Calculated properties

Calculations on Rh2HfGa in I4/mmm with r²SCAN yield a principal EFG component V_zz at the Ga site of -0.25 ×10²¹ V/m², a (V_xx − V_yy)/V_zz at the Ga site of 0.00, an absolute value of the nuclear quadrupole coupling constant of gallium of 1.03 MHz and a max. NQR freq. (Ga) of 0.513 MHz.
Calculations on KAu(SO4)2 in C2/c with r²SCAN yield a principal EFG component V_zz at the K site of -0.68 ×10²¹ V/m², a (V_xx − V_yy)/V_zz at the K site of 0.30, an absolute value of the nuclear quadrupole coupling constant of potassium of 0.997 MHz, a max. NQR freq. (K) of 0.506 MHz, a principal EFG component V_zz at the S site of -6.01 ×10²¹ V/m² and a (V_xx − V_yy)/V_zz at the S site of 0.57.